DFT results

BaYBi [I4/mmm], (100) surface, 7.3 Å film by DFT (LDA) (remark: doubtful: it includes the strain energy of another functional's geometry) → E$_{surf}$ 0.89 J/m2
Ba2SrS3 [P-3m1], (10-10) surface, 3.8 Å film by DFT-PBEsol → E$_{surf}$ 0.77 J/m2
ordered InP$_{0.25}$Sb$_{0.75}$(11$\bar{2}$0) [R3m, rhombohedral], 6.7 Å film by r2SCAN+D3(BJ) (remark: doubtful: it includes the strain energy of another functional's geometry) → E$_{surf}$ 0.58 J/m2
Sr-Mg compound SrMg$_{4}$ [I4/m, tetragonal], (110) slab, 20.3 Å film by DFT-PBEsol → E$_{surf}$ 0.69 J/m2
CaSn$_{2}$Te$_{3}$ (calcium tin telluride) [P$\bar{3}$m1, trigonal], (10$\bar{1}$0) slab, 11.6 Å film by MACE-MPA-0 (machine-learned potential) → E$_{surf}$ 0.31 J/m2
Y-Au-Ga compound YAu$_{2}$Ga$_{2}$ [I4/mmm, tetragonal], (100) slab, 7.9 Å film by rMS-RPBEl (remark: doubtful: it includes the strain energy of another functional's geometry) → E$_{surf}$ 1.11 J/m2
Ti$_{2}$Se (titanium selenide) [C2/m, monoclinic], (100) slab, 13.7 Å film by mBEEF (remark: doubtful: it includes the strain energy of another functional's geometry) → E$_{surf}$ 0.91 J/m2
Cu$_{4}$MnTe$_{4}$ (copper manganese telluride) [I$\bar{4}$2m, tetragonal], (001) slab, 11.8 Å film by PET-OMat-S (machine-learned potential) → E$_{surf}$ 0.46 J/m2
YRh$_{4}$Ge$_{2}$ (yttrium rhodium germanide) [P4$_{2}$/mnm, tetragonal], (001) slab, 3.8 Å film by DFT (r2SCAN) → E$_{surf}$ 1.82 J/m2
Au6Ag2Ge [Cmmm], (110) surface, 13.8 Å film by DFT (LDA) (remark: doubtful: it includes the strain energy of another functional's geometry) → E$_{surf}$ 1.29 J/m2
Sr-Mg-Zn compound SrMg$_{2}$Zn$_{2}$ [I4/mmm, tetragonal], (100) slab, 11.0 Å film by DFT-PBEsol → E$_{surf}$ 0.80 J/m2
AlGa$_{2}$B$_{2}$P$_{5}$(010) [Cm, monoclinic], 3.5 Å film by DFT (LDA) (remark: doubtful: it includes the strain energy of another functional's geometry) → E$_{surf}$ 0.85 J/m2
Pd-Al compound PdAl$_{2}$ [Fm$\bar{3}$m, cubic], (110) slab, 18.7 Å film by DFT (r2SCAN) → E$_{surf}$ 1.38 J/m2
Ir3PtGa4 [P4/mmm], (110) surface, 10.3 Å film by vdW-DF3-opt2 (remark: doubtful: it includes the strain energy of another functional's geometry) → E$_{surf}$ 1.58 J/m2
antifluorite magnesium germanide(110), 9.0 Å film by rSCAN (remark: doubtful: it includes the strain energy of another functional's geometry) → E$_{surf}$ 0.83 J/m2
Mn-Ga compound Mn$_{2}$Ga$_{5}$ [P4/mbm, tetragonal], (100) slab, 13.0 Å film by SevenNet-l3i5 (machine-learned potential) → E$_{surf}$ 0.74 J/m2
Co$_{3}$Ni$_{2}$Si$_{5}$ (cobalt nickel silicide) [P4/mmm, tetragonal], (110) slab, 3.9 Å film by DFT-PBEsol → E$_{surf}$ 1.17 J/m2
Zr-Co-Pd compound Zr$_{4}$CoPd [P4/mcc, tetragonal], (110) slab, 9.1 Å film by EAM (force field) → E$_{surf}$ 1.41 J/m2
ordered In$_{0.5}$Ga$_{0.5}$Bi(110) [I$\bar{4}$2d, tetragonal], 9.2 Å film by r2SCAN+rVV10 (remark: doubtful: it includes the strain energy of another functional's geometry) → E$_{surf}$ 0.46 J/m2
La$_{3}$Ni$_{2}$Si$_{3}$ (lanthanum nickel silicide) [Cmcm, orthorhombic], (110) slab, 7.6 Å film by hybrid DFT (HSE06) (remark: doubtful: it includes the strain energy of another functional's geometry) → E$_{surf}$ 1.28 J/m2
Li$_{2}$CdGe (lithium cadmium germanide) [Fm$\bar{3}$m, cubic], (110) slab, 6.7 Å film by DFT (LDA) (remark: doubtful: it includes the strain energy of another functional's geometry) → E$_{surf}$ 0.81 J/m2
Zr-In compound Zr$_{3}$In [P6$_{3}$/mmc, hexagonal], (0001) slab, 10.3 Å film by HSEsol (remark: doubtful: it includes the strain energy of another functional's geometry) → E$_{surf}$ 1.85 J/m2
Y-Sc-Cu compound Y$_{4}$ScCu$_{5}$ [P4/mmm, tetragonal], (110) slab, 4.8 Å film by DFT-PBEsol → E$_{surf}$ 1.20 J/m2
cubic tantalum monocarbide(001), 11.1 Å film by DFT (r2SCAN) → E$_{surf}$ 1.68 J/m2; vs experimental value: TaC (phase not stated): mean surface energy = 1.29 J/m² (1373 K)
YbAuSb [P63mc], (10-10) surface, 8.1 Å film by DFT (r2SCAN) → E$_{surf}$ 0.93 J/m2
Y-Pd-Ag-Ga compound Y$_{4}$PdAg$_{2}$Ga [R$\bar{3}$m, rhombohedral], (10$\bar{1}$0) slab, 7.2 Å film by PET-OMAD-S (machine-learned potential) → E$_{surf}$ 1.14 J/m2
K$_{2}$Na$_{2}$ThO$_{4}$ (potassium sodium thorium oxide) [C2/m, monoclinic], (001) slab, 7.1 Å film by MACE-MPA-0 (machine-learned potential) → E$_{surf}$ 0.23 J/m2
platinum monoboride(11$\bar{2}$0) [P$\bar{3}$m1, trigonal], 9.2 Å film by hybrid DFT (HSE06) (remark: doubtful: it includes the strain energy of another functional's geometry) → E$_{surf}$ 1.99 J/m2
KTO(001) [C2/c, monoclinic], 10.5 Å film by hybrid DFT (HSE06) → E$_{surf}$ 0.56 J/m2
RbCs$_{2}$AsF$_{6}$(110) [Fm$\bar{3}$m, cubic], 13.3 Å film by DFT-PBEsol → E$_{surf}$ 0.17 J/m2
TiNi$_{2}$Si$_{6}$ (titanium nickel silicide) [P$\bar{3}$m1, trigonal], (10$\bar{1}$0) slab, 6.4 Å film by DFT-PBEsol → E$_{surf}$ 1.68 J/m2
BiIn$_{3}$S$_{6}$ (bismuth indium sulfide) [P2$_{1}$/m, monoclinic], (010) slab, 7.7 Å film by DFT (LDA) (remark: doubtful: it includes the strain energy of another functional's geometry) → E$_{surf}$ 0.54 J/m2